Compound, Symmetry, Method, Remark, Energy of mixing from Pb2TeSe6 and Zr2TeSe6 in the C2/m structure [meV/atom]
monoclinic ZrPbTeSe6, Cm, r2SCAN, doubtful: the cell and its end members may not have kept one structure, 55.60